* amorphous InGaZnO4 of low density (4.75 g/cm³), Ga atom (bonded to 4 O; 3.25 Å from the defect) at an O vacancy holding two H (charge +2; as one H on metal and a hydroxyl; the missing O was bonded to 2 In, 1 Ga and 1 Zn; nearest metals Zn at 2.0 Å, Ga at 2.1 Å, In at 2.6 Å, In at 2.7 Å and Ga at 3.3 Å): r2SCAN (remark: such values missed their lab check; a learned potential made the glass) quadrupole coupling C_Q of ⁷¹Ga -17.7 MHz, field-gradient asymmetry η 0.38
* amorphous In-Ga-Zn oxide (In:Ga:Zn = 2:1:1), Ga atom (bonded to 4 O; 3.68 Å from the defect) at an O vacancy (charge +2; the missing O was bonded to 2 In and 1 Ga; nearest metals In at 2.2 Å, Ga at 2.7 Å, Zn at 2.7 Å, In at 2.7 Å and Zn at 3.0 Å): LAK on r2SCAN geometries (remark: such values missed their lab check; a learned potential made the glass) quadrupole coupling C_Q of ⁷¹Ga -20.3 MHz
* a-InGaZnO (In:Ga:Zn = 1:3:2), Ga atom (bonded to 4 O; 2.84 Å from the defect) at interstitial H (charge -1; as H on metal; nearest metals Zn at 1.7 Å, Zn at 1.7 Å, Ga at 2.8 Å, Ga at 3.0 Å and Ga at 3.4 Å): r2SCAN (remark: such values missed their lab check; a learned potential made the glass; usually not the lowest form at this charge) quadrupole coupling C_Q of ⁷¹Ga -17.0 MHz, field-gradient asymmetry η 0.18
* a-InGaZnO (In:Ga:Zn = 1:4:1), Ga atom (bonded to 4 O; 3.53 Å from the defect) at an O vacancy holding one H (charge +1; as H on metal; the missing O was bonded to 1 In and 2 Ga; nearest metals Ga at 1.9 Å, In at 2.5 Å, Ga at 2.9 Å, Ga at 2.9 Å and Ga at 3.3 Å): HSE06 on r2SCAN geometries (remark: such values missed their lab check; a learned potential made the glass) quadrupole coupling C_Q of ⁷¹Ga 21.8 MHz